Simulation summary

Within DFT-HSE06, the (010) surface plane of Cd$_5$STe$_4$ (Cm) (4.5 Å slab) is found to have a mean distance to the closest neighbouring atom of 2.646 Å, a z$_{max}$ − z$_{min}$ of the slab's atomic positions of 3.120 Å and a minimum atomic pair distance r$_{min}$ of 2.463 Å.